* amorphous oxide of Ga and Zn in the atomic ratio 2:1, O atom (bonded to 1 Ga and 2 Zn; 3.39 Å from the defect) at an O vacancy holding two H (charge 0; as two H on metals; the missing O was bonded to 3 Ga; nearest metals Ga at 1.6 Å, Ga at 2.2 Å, Ga at 3.1 Å, Zn at 3.2 Å and Ga at 3.3 Å): LAK on r²SCAN geometries (remark: such values missed their lab check; a learned potential made the glass) electric quadrupole coupling constant C_Q of the O-17 nucleus 2.67 MHz
* amorphous InGaZnO4 of low density (5.24 g/cm³), O atom (bonded to 1 Ga and 2 Zn; 2.36 Å from the defect) at interstitial H (charge +1; as a hydroxyl; nearest metals Zn at 2.6 Å, In at 2.6 Å, In at 2.7 Å, Zn at 2.9 Å and Zn at 3.1 Å): HSE06 on r²SCAN geometries (remark: such values missed their lab check; a learned potential made the glass) electric quadrupole coupling constant C_Q of the O-17 nucleus 5.02 MHz
* amorphous In-Ga-Zn oxide (In:Ga:Zn = 10:1:1), O atom (bonded to 2 In and 1 Ga at 1.86 to 2.14 Å), defect-free, quenched sample 1: r²SCAN with semicore states (remark: such values missed their lab check; a learned potential made the glass) electric quadrupole coupling constant C_Q of the O-17 nucleus 4.17 MHz
* amorphous phase of In-Ga-Zn-O with 1:3:2 cation stoichiometry, O atom (bonded to 2 Ga and 1 Zn at 1.81 to 1.91 Å), defect-free, quenched sample 1: r²SCAN with semicore states (remark: such values missed their lab check; a learned potential made the glass) electric quadrupole coupling constant C_Q of the O-17 nucleus 5.06 MHz
* amorphous oxide of In and Ga in the atomic ratio 1:2, O atom (bonded to 1 In and 2 Ga at 1.81 to 2.05 Å), defect-free, quenched sample 1: LAK on r²SCAN geometries (remark: such values missed their lab check; a learned potential made the glass) electric quadrupole coupling constant C_Q of the O-17 nucleus 5.08 MHz
* amorphous phase of In-Ga-Zn-O with 4:1:1 cation stoichiometry, O atom (bonded to 4 In; 2.74 Å from the defect) at an O vacancy holding two H (charge +2; as one H on metal and a hydroxyl; the missing O was bonded to 4 In; nearest metals In at 2.1 Å, In at 2.2 Å, In at 2.3 Å, In at 2.7 Å and In at 3.6 Å): r²SCAN (remark: such values missed their lab check; a learned potential made the glass; includes a lasting rearrangement of the glass) electric quadrupole coupling constant C_Q of the O-17 nucleus -1.31 MHz, EFG asymmetry parameter η 0.45
* In2O3 in the amorphous state, O atom (bonded to 3 In; 2.79 Å from the defect) at an O vacancy holding two H (charge +2; as one H on metal and a hydroxyl; the missing O was bonded to 4 In; nearest metals In at 2.0 Å, In at 2.3 Å, In at 2.4 Å, In at 3.0 Å and In at 3.7 Å): r²SCAN (remark: such values missed their lab check; a learned potential made the glass) electric quadrupole coupling constant C_Q of the O-17 nucleus 5.49 MHz, EFG asymmetry parameter η 0.61
* amorphous In-Ga-Zn oxide (In:Ga:Zn = 1:3:6), O atom (of a hydroxyl; neighbours Ga at 1.86 Å (which has 4 O), Zn at 1.91 Å (4 O); H at 1.005 Å; 1.0 Å from the defect) at interstitial H (charge +1; as a hydroxyl; nearest metals Zn at 2.4 Å, Ga at 2.5 Å, Zn at 2.6 Å, Zn at 2.8 Å and Zn at 2.9 Å): LAK on r²SCAN geometries (remark: such values missed their lab check; a learned potential made the glass) electric quadrupole coupling constant C_Q of the O-17 nucleus 5.70 MHz, EFG asymmetry parameter η 0.82
* amorphous In-Ga-Zn oxide (In:Ga:Zn = 3:1:1), O atom (bonded to 3 In and 1 Zn; 3.38 Å from the defect) at an O vacancy (charge +2; the missing O was bonded to 2 In and 2 Zn; nearest metals In at 2.2 Å, In at 2.3 Å, Zn at 2.4 Å, Zn at 2.8 Å and Zn at 3.0 Å): HSE06 on r²SCAN geometries (remark: such values missed their lab check; a learned potential made the glass) electric quadrupole coupling constant C_Q of the O-17 nucleus -2.17 MHz
* amorphous phase of In-Ga-Zn-O with 3:1:2 cation stoichiometry, O atom (bonded to 1 In and 2 Ga; 2.84 Å from the defect) at interstitial H (charge +1; as a hydroxyl; nearest metals Zn at 2.2 Å, Ga at 2.5 Å, In at 2.6 Å, In at 2.9 Å and In at 2.9 Å): HSE06 on r²SCAN geometries (remark: such values missed their lab check; a learned potential made the glass) electric quadrupole coupling constant C_Q of the O-17 nucleus 5.52 MHz
* Ga2O3 in the amorphous state, O atom (bonded to 3 Ga at 1.88 to 1.96 Å), defect-free, quenched sample 4: LAK on r²SCAN geometries (remark: such values missed their lab check; a learned potential made the glass) electric quadrupole coupling constant C_Q of the O-17 nucleus 5.49 MHz
* amorphous phase of In-Ga-Zn-O with 4:2:3 cation stoichiometry, O atom (bonded to 1 In, 1 Ga and 2 Zn; 2.94 Å from the defect) at an O vacancy holding two H (charge +2; as one H on metal and a hydroxyl; the missing O was bonded to 3 In; nearest metals In at 2.0 Å, In at 2.2 Å, In at 2.2 Å, Ga at 3.0 Å and Zn at 3.1 Å): LAK on r²SCAN geometries (remark: such values missed their lab check; a learned potential made the glass) electric quadrupole coupling constant C_Q of the O-17 nucleus 2.91 MHz
* amorphous In-Ga-Zn oxide (In:Ga:Zn = 1:1:4), O atom (bonded to 1 In and 3 Zn; 3.39 Å from the defect) at an O vacancy holding one H (charge -1; as H on metal; the missing O was bonded to 1 Ga and 2 Zn; nearest metals Zn at 1.6 Å, Zn at 1.7 Å, Zn at 2.1 Å, Zn at 2.2 Å and Zn at 3.3 Å): r²SCAN (remark: such values missed their lab check; a learned potential made the glass; it may ionize in a larger cell; metals trap two of the electrons, and in HSE06 such forms are almost never as stable as charge +1; includes a lasting rearrangement of the glass) electric quadrupole coupling constant C_Q of the O-17 nucleus -3.17 MHz, EFG asymmetry parameter η 0.77
* amorphous phase of In-Ga-Zn-O with 2:1:1 cation stoichiometry, O atom (neighbours Ga at 1.83 Å (which has 4 O), Ga at 1.92 Å (4 O), Zn at 2.02 Å (4 O), Zn at 2.03 Å (4 O); 2.63 Å from the defect) at an O vacancy holding two H (charge 0; as two H on metals; the missing O was bonded to 2 Ga and 1 Zn; nearest metals Ga at 1.9 Å, Zn at 1.9 Å, Ga at 2.2 Å, Ga at 2.8 Å and In at 3.6 Å): LAK on r²SCAN geometries (remark: such values missed their lab check; a learned potential made the glass; includes a lasting rearrangement of the glass) electric quadrupole coupling constant C_Q of the O-17 nucleus 2.19 MHz, EFG asymmetry parameter η 0.81
* amorphous oxide of In and Zn in the atomic ratio 1:1, O atom (bonded to 3 Zn; to 1 In and 3 Zn without the defect; 3.03 Å from the defect) at an O vacancy (charge 0; the missing O was bonded to 3 In and 1 Zn; nearest metals Zn at 1.8 Å, In at 2.0 Å, In at 2.5 Å, In at 2.7 Å and Zn at 2.8 Å): r²SCAN (remark: such values missed their lab check; a learned potential made the glass) electric quadrupole coupling constant C_Q of the O-17 nucleus 2.30 MHz, EFG asymmetry parameter η 0.88
* amorphous phase of In-Ga-Zn-O with 2:3:1 cation stoichiometry, O atom (bonded to 1 In, 2 Ga and 1 Zn; 2.72 Å from the defect) at an O vacancy holding one H (charge -1; as H on metal; the missing O was bonded to 1 In and 2 Ga; nearest metals Ga at 1.6 Å, Ga at 2.2 Å, In at 2.5 Å, Ga at 2.7 Å and Ga at 3.5 Å): LAK on r²SCAN geometries (remark: such values missed their lab check; a learned potential made the glass; it may ionize in a larger cell; metals trap two of the electrons, and in HSE06 such forms are almost never as stable as charge +1) electric quadrupole coupling constant C_Q of the O-17 nucleus 3.68 MHz